First-principles data

trigonal Cr₂WMoN₄ (P3m1, No. 156); PW91 (remark: doubtful); mean density of states in a window of roughly ±0.4 eV centred on EF 0.582 states/eV per atom
tetragonal SnCdO₂ (P4mm, No. 99); GGA-PBE; mean density of states in a window of roughly ±0.4 eV centred on EF 0.296 states/eV per atom
HfZrMoN3 (P3m1), -2.4% biaxial strain in the (0001) plane; optB88-vdW; mean density of states in a window of roughly ±0.4 eV centred on EF 0.396 states/eV per atom
tetragonal CoNi₃Si₈ (P4/mmm, No. 123); GGA-PBEsol; mean density of states in a window of roughly ±0.4 eV centred on EF 0.214 states/eV per atom